First-principles data

Neutral Ti on the Ni site (TiNi) in Ti<sub>3</sub>MoNi<sub>2</sub> [P4/mmm] (24-atom cell) was studied in DFT (r2SCAN), where its mean outward shift of the defect site's first shell of neighbours equals 0.024 Å and its largest shift of a host atom equals 0.075 Å.
Within DFT (r2SCAN), a neutral Hf-on-Pt antisite (site 2 of 3) in Ca2HfPt4Ga3 [P-4m2] (30-atom cell) is found to have a mean outward shift of the defect site's first shell of neighbours of 0.177 Å and a largest shift of a host atom of 0.198 Å.
Within DFT (r2SCAN), a neutral vacant Be site (VBe) (10-fold site) in Be<sub>17</sub>Zr<sub>2</sub> [R-3m] (38-atom cell) is found to have a mean outward shift of the defect site's first shell of neighbours of -0.019 Å and a largest shift of a host atom of 0.054 Å.
Within DFT (r2SCAN), a neutral vacant Ti site (VTi) (8-fold site) in Ti<sub>3</sub>Mo<sub>2</sub>Si<sub>3</sub> [Amm2] (32-atom cell) is found to have a mean outward shift of the defect site's first shell of neighbours of -0.101 Å and a largest shift of a host atom of 0.239 Å.
Within DFT (r2SCAN), a neutral vacant P site (VP) (site 4 of 5) in ordered In<sub>0.75</sub>Al<sub>0.25</sub>P<sub>0.625</sub>Sb<sub>0.375</sub> [Pm] (32-atom cell) is found to have a mean outward shift of the defect site's first shell of neighbours of -0.168 Å and a largest shift of a host atom of 0.585 Å.
Within r²SCAN+D3(BJ), a neutral vacant Se site (VSe) in ordered In<sub>0.5</sub>Ga<sub>0.5</sub>S<sub>0.75</sub>Se<sub>0.25</sub> [R3m] (32-atom cell) is found to have a mean outward shift of the defect site's first shell of neighbours of -0.144 Å and a largest shift of a host atom of 0.409 Å.
Within DFT-PBEsol, a neutral vacant Ni site (VNi) (next to 4 Ni and 8 Pt) in Pt<sub>4</sub>Ni<sub>3</sub>Ga [C2/m] (32-atom cell) is found to have a mean outward shift of the defect site's first shell of neighbours of -0.022 Å and a largest shift of a host atom of 0.059 Å.
A neutral vacant O site (Va<sub>O</sub>) (site 3 of 5) in MgV<sub>4</sub>O<sub>10</sub> [P-1] (30-atom cell) was studied in hybrid DFT (HSE06), where its mean outward shift of the defect site's first shell of neighbours equals 0.307 Å and its largest shift of a host atom equals 0.547 Å.
Within DFT (r2SCAN), a neutral vacant Au site (VAu) (site 1 of 4) in AuInSn [Cm] (36-atom cell) is found to have a mean outward shift of the defect site's first shell of neighbours of -0.162 Å and a largest shift of a host atom of 0.203 Å.
Within DFT (r2SCAN), a neutral vacant La site (VLa) in MgLa<sub>3</sub>O [Pm-3m] (40-atom cell) is found to have a mean outward shift of the defect site's first shell of neighbours of 0.052 Å and a largest shift of a host atom of 0.129 Å.
Within DFT-PBEsol, neutral Ir on the Ni site (IrNi) (site 6 of 7) in IrNi<sub>14</sub>Ga [Amm2] (48-atom cell) is found to have a mean outward shift of the defect site's first shell of neighbours of 0.033 Å and a largest shift of a host atom of 0.058 Å.
Within DFT-PBEsol, a neutral vacant O site (VO) in calcite-type iron(III) borate (40-atom cell) is found to have a mean outward shift of the defect site's first shell of neighbours of 0.583 Å and a largest shift of a host atom of 0.588 Å.